{"formula": "Al3Ru2", "sg": "I4/mmm, #139", "case": "niobium diffusion via vacancies, substitutional on the Al site, paired with V_Al", "xc": "optB86b-vdW on r2SCAN geometries", "remark": "not checked against measurements; a lower, disordered structure isn't counted; an upper bound; activation energies built on it missed their lab check", "migration energy in the (001) plane [eV]": 1.16, "upper bound on the migration barrier for three-dimensional diffusion [eV]": 3.70, "energy of the highest solute–vacancy exchange transition state above the lowest-energy solute–vacancy pair [eV]": 1.07}
{"formula": "monoclinic hafnium(IV) oxide", "case": "silicon–magnesium complex (Si_Hf–Mg_Hf), charge -1, spin 1/2, about C1 symmetry, nucleus: O with 1 Si at 1.83 Å and 2 Hf at 2.10 to 2.11 Å, 2.47 Å from the atom with the most spin", "xc": "HSE", "remark": "this charge is never the stable one", "¹⁷O A_iso [MHz]": -3.23, "¹⁷O anisotropic hfi parameter (A∥ − a)/2 [MHz]": -3.27, "¹⁷O nuclear quadrupole coupling e²Qq/h [MHz]": -2.90, "EFG asymmetry parameter η": 0.84, "net spin within the atom's Voronoi cell [electrons]": 0.017, "s-orbital spin population in the atom's PAW sphere [electrons]": 0.001}
{"formula": "bare monoclinic ZrO2(-111)", "case": "surface O atom (bonded to 3 Zr, and to Cl of the adsorbate; 0.5 Å below the adsorbate-free surface's top heavy atom) beside intact adsorbed ClF3, coverage 0.75 per nm²", "xc": "r2SCAN+rVV10", "remark": "at best metastable, as a reacted form is lower", "O-Zr bond length (min) [Å]": 2.24, "length of the longest oxygen–zirconium bond [Å]": 2.42, "distance from surface O to the bonded Cl atom of the adsorbate [Å]": 1.90}
{"formula": "Al2O3 on GaN(0001)", "case": "added O atom (bonded to 3 Ga at 1.92 to 1.93 Å; 1.2 Å into the GaN from the interface at the N face (000-1) of GaN) at an N dangling bond (backed by three Ga) with O in place of the N (charge 0; 1.2 Å into the GaN from the interface at the N face (000-1) of GaN) in a stack", "xc": "PBEsol ΔSCF on HSE06 geometries", "remark": "atoms' shifts narrowly missed their lab check; one small model of the interface; the glass has partly ordered; includes this model's interface dipole", "ΔBE(O 1s) vs. the interior mean of defect-free amorphous Al2O3 [eV]": -0.29, "initial-state part of ΔEB(O 1s) w.r.t. the mean EB of interior sites in amorphous Al2O3 with the defect absent [eV]": 0.89, "core-hole relaxation contribution to the O 1s chemical shift vs. the defect-free a-Al2O3 interior average [eV]": -1.18}
{"formula": "aqueous-phase conversion of [Cd(C2H7O7P2)(H2O)4]⁺ to [Cd(C2H6O7P2)(H2O)4] with release of H⁺", "case": "ligand, in any protonation state: 1-hydroxyethane-1,1-diphosphonate", "xc": "ωB97M-V/SMD//B3LYP-D4 with 12 explicit outer waters", "remark": "this method missed its lab check; the method's mean absolute error on like measurements is 1.6 log units", "−log₁₀ Ka (T = 25 °C)": -3.0, "ΔG° of reaction at 25 °C [kJ mol⁻¹]": -17.0}
{"formula": "bare amorphous Al2O3", "case": "Si atom (bonded to 3 C and Cl) of intact adsorbed SiMe3Cl, coverage 0.90 per nm²", "xc": "r2SCAN+rVV10", "remark": "one small patch, and a learned potential made the glass; at best metastable, as a reacted form is lower", "Si-C bond length (min) [Å]": 1.84, "length of the longest silicon–carbon bond [Å]": 1.86, "bond length d(Si-Cl) [Å]": 2.16, "height above the topmost non-hydrogen atom of the adsorbate-free surface [Å]": 2.6}
{"formula": "InGaZnO4 (R3m) with Ce on 11.1% of the In sites (1.4×10²¹ cm⁻³)", "case": "crystal with Ga and Zn in separate layers, periodic array of neutral dopants, at the undoped r2SCAN lattice, no spin-orbit coupling", "xc": "HSE06 on r2SCAN geometries", "remark": "not checked against measurements", "calculated undoped host band gap [eV]": 2.995}
{"formula": "Hf(NH)Br3(ads) → HfNBr3(ads) + H(ads) on HfN(100) with mixed Hf/N termination", "xc": "rev-vdW-DF2", "TS N···H distance (bond cleavage) [Å]": 1.55, "modulus of the imaginary harmonic frequency of the transition structure on a rigid slab [cm-1]": 1374, "q_Bader(ads) at the TS [e]": -1.48, "ZPE correction to the forward barrier [eV]": -0.14}
{"formula": "amorphous indium gallium zinc oxide with an atomic ratio of In:Ga:Zn = 1:1:4", "case": "Zn atom (bonded to 4 O; 3.63 Å from the defect) at interstitial H (charge -1; as a hydroxyl; nearest metals Zn at 2.5 Å, Zn at 2.5 Å, Zn at 2.5 Å, Zn at 2.8 Å and Ga at 3.2 Å)", "xc": "r²SCAN", "remark": "such values missed their lab check; a learned potential made the glass; it may ionize in a larger cell; metals trap two of the electrons, and in HSE06 such forms are almost never as stable as charge +1; the sign means little, as η is near 1", "⁶⁷Zn C_Q [MHz]": 13.6, "EFG asymmetry parameter η": 0.92}
{"formula": "β-Si3N4(0001) with 6.0 NH2 and 6.0 NH per nm²", "case": "etch step (*N)2(*NH)Ti(NH2) + HCl(g) → (*N)2(*NH)TiCl + NH3(g) (HCl replacing NH2; Ti in place of the reacting Si atom), 1.50 nm² cell", "xc": "rev-vdW-DF2//r2SCAN+rVV10", "remark": "r2SCAN+rVV10 missed its lab check on barriers; a higher saddle may lie on the way; the saddle covers only a later part of the step; the saddle covers only part of the step", "activation energy of the reverse reaction starting from the adsorbed products [eV]": 0.13}
{"formula": "unpassivated diamond (100) 2×1 with symmetric dimers", "case": "C atom (bonded to O and 2 C, and to C of the surface; one of 2 alike) of intact adsorbed acetylacetone (enol), surface coverage 0.99 nm⁻²", "xc": "PBEsol ΔSCF on r2SCAN+rVV10 geometries", "remark": "at best metastable, as a reacted form is lower", "EB(C 1s) (adsorbate-free surface E_vac = 0, calibrated to one experimental line) [eV]": 291.89, "ΔEB(C 1s) relative to the substrate line [eV]": 0.83}
{"formula": "strontium-doped HfO2, antipolar orthorhombic phase (Pbca), 6.25% of cation sites doped, 3.12% of oxygen sites vacant as compensation", "case": "in-plane lattice fixed to the polar phase's (001) plane at 0% biaxial strain, most stable orientation of this phase, one Hf30Sr2O62 special quasirandom structure", "xc": "r2SCAN+rVV10", "volume per cation [Å^3]": 33.74, "mean biaxial stress (tension positive) [GPa]": 2.1}
{"formula": "GaN:Sb (P6_3mc, N_Sb = 6.1×10²⁰ cm⁻³, substitutional on 1.39% of the N sublattice)", "case": "periodically doped with neutral impurities, r2SCAN cell parameters from before doping, excluding SOC", "xc": "r²SCAN", "remark": "not checked against measurements", "doped-to-undoped conduction band velocity ratio at the filling level for one electron per dopant, corrected for supercell band folding": 0.99, "retained spectral weight (unfolded conduction band, at the level for 1 electron/dopant) [%]": 95, "antimony admixture in the conduction band at the level reached if each dopant gave one electron [%]": 0.7, "projection of the pristine host conduction band onto the atom the dopant replaces, at the Fermi energy assuming one electron per dopant [%]": 0.9}
{"formula": "(111)-oriented bixbyite Y2O3 with a bare surface", "case": "F atom (in F5Mo; bonded to Mo; F-Mo 1.84 Å; one of 3 alike) of reacted MoF6 (split into F5Mo (on O and Y) and F (on Y)), surface coverage 0.52 nm⁻²", "xc": "r2SCAN ΔSCF on r2SCAN+rVV10 geometries", "remark": "its lab check passed, but had no case like this; other products may be lower; less sure, as electrons probably drifted into a level that the hole pulls down", "EB(F 1s) (adsorbate-free surface E_vac = 0, calibrated to one experimental line) [eV]": 690.23}
{"formula": "bcc Mo Σ17(530)/[001] symmetric tilt GB with Ti solute atoms", "case": "substitutional at Mo site, 3.46 solute atoms/nm²", "xc": "LAK + Landauer transport", "remark": "the same calculation in r2SCAN missed its lab check on pure metals' clean boundaries; the solute hardly binds there; the solute's site lies off the boundary plane; may not be converged", "ΔγGB (specific resistance change from the clean GB) [fΩ m²]": 0.196, "resistance-area product [fΩ m²]": 1.13, "average reflection probability R [%]": 56.7, "Landauer conductance per unit cross-sectional area [×10¹⁵ S/m²]": 0.5007}
{"formula": "hafnium zirconate", "sg": "Pc, #7", "case": "tantalum–scandium complex (Ta_Hf–Sc_Hf), polar orthorhombic phase, Hf and Zr in alternate (001) planes, charge -1, spin 1/2, about C1 symmetry, nucleus: O with 1 Ta at 2.05 Å, 2 Zr at 2.10 to 2.20 Å and 1 Sc at 2.39 Å, 2.05 Å from the atom with the most spin", "xc": "HSE", "¹⁷O A_iso [MHz]": 2.74, "¹⁷O anisotropic hfi parameter (A∥ − a)/2 [MHz]": -2.60, "¹⁷O nuclear quadrupole coupling e²Qq/h [MHz]": -1.32, "EFG asymmetry parameter η": 0.82, "net spin within the atom's Voronoi cell [electrons]": 0.024}
{"formula": "amorphous indium gallium zinc oxide with an atomic ratio of In:Ga:Zn = 4:1:1", "case": "O atom (bonded to 2 In and 2 Ga; 2.88 Å from the defect) at an O vacancy (charge +2; the missing O was bonded to 2 In and 1 Ga; nearest metals In at 2.5 Å, Ga at 2.6 Å, In at 2.6 Å, In at 3.2 Å and In at 3.5 Å)", "xc": "HSE06 on r2SCAN geometries", "remark": "such values missed their lab check; a learned potential made the glass", "nuclear quadrupole coupling constant C_Q of ¹⁷O [MHz]": -2.52}
{"formula": "amorphous In-Ga-Zn oxide (In:Ga:Zn = 3:1:1)", "case": "In atom (bonded to 5 O at 2.09 to 2.17 Å) (the higher in coupling of 2 such), defect-free, quenched sample 8", "xc": "HSE06 on r2SCAN geometries", "remark": "such values missed their lab check, which had only other elements; a learned potential made the glass", "indium-115 quadrupolar coupling C_Q [MHz]": 249}
{"formula": "perovskite GdScO3", "case": "(111) film at +2% biaxial strain, space group P21/c, pseudocubic axes a ≤ b ≤ c, single domain at 0 K and fixed strain", "xc": "LDA", "remark": "not checked against measurements", "smallest eigenvalue of the static dielectric tensor": 21.1, "intermediate principal static relative permittivity": 24.2, "largest principal static dielectric constant": 28.0}
{"formula": "GaN(0001), with three F for every four top Ga atoms", "case": "reaction Ga* + F* + HNMe2(g) → Ga(NMe2)* + HF(g) at a top Ga atom (originally bonded to 3 N and 3 F), 1.40 nm² cell", "xc": "RPBE//r2SCAN+rVV10", "remark": "not checked against measurements; the polar slab has an unscreened field", "reaction energy of ligand uptake [eV]": 0.51}
{"formula": "isolated Pt atom on 2×1-reconstructed Si(100) with each dimer atom capped by one H", "xc": "r2SCAN+rVV10", "remark": "this method missed its lab check on metal adatoms; the adatom is metastable, as it's lower once it enters or rearranges the surface", "adatom adsorption energy, E_ads = E(slab+atom) − E(slab) − E(atom) [eV]": -5.031}
{"formula": "zinc-blende ZnS", "sg": "F-43m, #216", "case": "aluminum–aluminum complex (Al_Zn–Al_Zn), ground-state structure at each charge state q", "xc": "r²SCAN", "remark": "the pair may not be bound; not checked against measurements", "E(2+/0) - E_VBM [eV]": 2.53, "pressure derivative of the (+2/0) level position above the valence-band maximum [meV/GPa]": -21, "pressure coefficient of the (+2/0) transition level relative to the conduction band, as depth below the CBM [meV/GPa]": 79}
{"formula": "hydrolytic Si–O bond scission by water alone in aqueous SiF3-OTi(OH)3 (a molecular model of titanium silicate)", "case": "associative mechanism, in pure water, 3 extra water molecules treated explicitly", "xc": "ωB97M-V/SMD//B3LYP-D4", "remark": "this method missed its lab check; the vibrations don't confirm a saddle; the metal has fewer neighbors than in many solids, so may react far more easily than its film; the metal may hold too few waters; forms with a further bridge, which can be much lower, were left out", "Gibbs free energy of activation ΔG‡ at 25 °C for the greatest climb from the reactants or any previously reached minimum [kJ mol⁻¹]": 51.1, "common logarithm of the transition-state theory (TST) rate per bond per second in pure water at 25 °C": 3.8}
{"formula": "a shorted capacitor of polar (Pca21) Hf0.5Zr0.5O2 (001) between Ti-ended TiN(111) electrodes", "case": "8 cation planes thick, ordered alloy, rock-salt TiN strained to fit the film, abrupt single-domain model, polarization counted from cubic fluorite, polarized from bottom to top, with one added H atom in the bottom electrode, one per 79 Å², neutral cell", "xc": "PBEsol with a finer k-mesh on r2SCAN+rVV10 geometries", "remark": "not checked against measurements; the film became distorted at an interface", "E_f of the added H vs. H2 at 0 K (uncorrected) [eV]": 1.86}